DFT results

α-cristobalite SiO2(101) with 4.9 single silanols per nm², after adding 2.5 HCl per nm², one impact of a neutral 50 eV Ar atom, incident along the normal, on a line that passes 1.64 Å from O 0.3 Å below the top and 1.97 Å from H at the top, slab at 0 K, depths below the host's highest atom, negative above it / r2SCAN molecular dynamics (remark: one trajectory, not a mean) / depth of the projectile (at 0.8 fs) -3.95 Å / depth of the projectile (at 5 fs) -3.30 Å / depth of the projectile (at 9.2 fs) -2.65 Å / depth of the projectile (at 13.4 fs) -2.00 Å / depth of the projectile (at 17.6 fs) -1.35 Å / depth of the projectile (at 21.8 fs) -0.70 Å
Si(100)-2×1 fully covered by Cl-Si-Si-Cl dimers, one impact of a neutral 50 eV Ar atom, incident at 55° from the normal, on a line that passes 0.91 Å from Cl 1.9 Å above the top and 1.65 Å from Si 1.2 Å below the top, slab at 0 K, depths below the host's highest atom, negative above it / r2SCAN molecular dynamics (remark: one trajectory, not a mean) / depth of the projectile (at 344.4 fs) -3.98 Å
(2×1) O overlayer of 0.5 ML coverage on Mo(110), O in threefold hollows, one impact of a neutral 25 eV Ar atom, incident along the normal, on a line that passes 0.97 Å from Mo 0.1 Å below the top and 1.70 Å from Mo at the top, slab at 0 K, depths below the host's highest atom, negative above it / r2SCAN molecular dynamics (remark: one trajectory, not a mean) / depth of the projectile (at 1.2 fs) -3.99 Å / depth of the projectile (at 7.1 fs) -3.34 Å / depth of the projectile (at 13 fs) -2.69 Å / depth of the projectile (at 19 fs) -2.04 Å / depth of the projectile (at 25.4 fs) -1.40 Å / depth of the projectile (at 30.2 fs) -1.05 Å
single-layer MoS2, one impact of a neutral 50 eV Ar atom, target at 0 K, bombarded at 75° to the normal, line of incidence 1.18 and 0.63 Å from two S atoms in the top surface plane, depth zero at the highest host atom, negative on the vacuum side / r2SCAN molecular dynamics (remark: one trajectory, not a mean) / depth of the projectile (at 0.8 fs) -3.64 Å / depth of the projectile (at 5 fs) -3.47 Å / depth of the projectile (at 9.2 fs) -3.30 Å / depth of the projectile (at 13.4 fs) -3.13 Å / depth of the projectile (at 17.6 fs) -2.97 Å / depth of the projectile (at 21.8 fs) -2.80 Å